First-principles data

Crystal  Symmetry  Case  Functional  Remark  Maximum zone-center phonon frequency (no LO-TO splitting) [cm^-1]  experimental value
NiHf  P4/nmm  -  r2SCAN  without LO-TO splitting  184  -
RuScMg  P-62m  -  PBEsol  without LO-TO splitting  345  -
MoNb2TaC4  Pmm2  -  PET-OMat-S (machine-learned potential)  without LO-TO splitting  653  -
V2CSi  Pmn21  -  PBEsol  without LO-TO splitting  760  -
InGa3As2Sb2  R3m  -  r2SCAN  without LO-TO splitting  254  -
MoBaSbO6  P312  -  HSE06  without LO-TO splitting  713  -
AlReSi  P4/nmm  -  PBEsol  without LO-TO splitting  477  -
A15 AuV3  -  under biaxial strain of -2.4% in the (001) plane  PBEsol  without LO-TO splitting  271  -
CdNaCsS2  I-4m2  -  PET-OMat-S (machine-learned potential)  without LO-TO splitting  273  -
Mo3ReV4  Fmmm  -  SevenNet-0 (machine-learned potential)  doubtful: it relaxed to a cell whose proportions differ from the given one's by over 8%; without LO-TO splitting  241  -
GeAs2STe3  R3m  constrained to the GeSb2STe3 lattice  r2SCAN+rVV10  without LO-TO splitting  215  -
B5N3PAs  Imm2  under biaxial strain of +1.5% in the (100) plane  PBEsol  without LO-TO splitting  1001  -
CuLaGe2  R-3m  -  PBEsol  without LO-TO splitting  204  -
Mo5Ta  P2/m  uniaxially strained by +1% along [100]  CHGNet 0.3.0 (machine-learned potential)  without LO-TO splitting  157  -
MgGe2Zn2O5  R3m  -  PBEsol  without LO-TO splitting  573  -
LiBSe2  I-42d  -  r2SCAN  without LO-TO splitting  606  -
Ca2BaBr6  P-31m  -  PET-OMat-S (machine-learned potential)  without LO-TO splitting  198  -
ordered Ge2.5Si0.5N4  F-43m  under biaxial strain of +1.5% in the (111) plane  PBEsol  without LO-TO splitting  823  -
HfRuIrAl  F-43m  -  r2SCAN  without LO-TO splitting  283  -
Ta2O5  Cmmm  +2.4% biaxial strain in the (010) plane, other dimensions held  r2SCAN  without LO-TO splitting  815  -
AlTe  R-3m  -  rev-vdW-DF2  without LO-TO splitting  431  -
Ta3Pd  Cmmm  -  PBEsol  without LO-TO splitting  186  -
ordered La2Cr2Se0.5S0.5  C2/m  -  PBEsol  not the ground state; doubtful; without LO-TO splitting  241  -
2H-vanadium(IV) telluride  -  constrained to the MoTe2 lattice  r2SCAN+rVV10  without LO-TO splitting  311  -
Rb2MgCdAs2  P-4m2  -  LDA  without LO-TO splitting  268  -
RuTa3  P4/mmm  -  PET-OMAD-S (machine-learned potential)  without LO-TO splitting  190  -
YCuSrS3  Cmcm  -  MACE-MPA-0 (machine-learned potential)  without LO-TO splitting  293  -
YNbO4 (yttrium orthoniobate)  C2/m  -  PBEsol  without LO-TO splitting  836  YNbO4 (M fergusonite (monoclinic), C2/c): highest zone-centre phonon = 832 cm⁻¹ (Raman-active modes only, Raman spectroscopy)
Ga3BN2P2  P-4m2  -  r2SCAN  without LO-TO splitting  719  -
Zr2VRh  P4/mmm  on the lattice of Ta2VRh  r2SCAN  without LO-TO splitting  274  -
Ga2AlAg3O6  C2/m  uniaxially strained by -1% along [001]  r2SCAN  without LO-TO splitting  688  -
AlIr2ZrY  I-4m2  -  MACE-MPA-0 (machine-learned potential)  without LO-TO splitting  311  -